Computed values

| crystal | system | theory | remark | decadic logarithm of Keq at 25 °C |
|---|---|---|---|---|
| reaction of [Zr(OH)4(H2O)2] with C3H7NO2 in water to give [Zr(C3H6NO2)(OH)3(H2O)] and 2 H2O | ligand, in any protonation state: L-alaninate | PBE0-D3(BJ)/SMD//B3LYP-D4 with 12 explicit outer waters | not checked against measurements, and ωB97M-V/SMD's mean absolute error on binding constants is 1.8 log units | 3.1 |